Computed values

[G0W0@r2SCAN] Hf3CS3 in P21/m: G0W0 electron lifetime at 2 eV = 6.6 fs, inelastic mean free path of electrons at 2 eV from one-shot GW = 2.5 nm, inelastic mean free path of electrons at 5 eV from one-shot GW = 0.7 nm, G0W0 quasiparticle lifetime of holes 2 eV below the Fermi level = 12.2 fs, G0W0 hole inelastic mean free path at 2 eV = 4.4 nm